We ran ωB97M-V//r²SCAN+rVV10 on the reaction O-H* + GeCl4 → O-GeCl3* + HCl on amorphous HfO$_{2}$ with 6.7×10¹⁴ OH/cm² (1.19 nm² cell) (remark: r2SCAN+rVV10 missed its lab check on barriers; a higher saddle may lie on the way; one patch of a glass that a learned potential made; the saddle may be that of another motion) and found that its surface reaction barrier starting from the adsorbed state is 0.57 eV and its E$_{TS}$ relative to the separated reactants is -0.75 eV.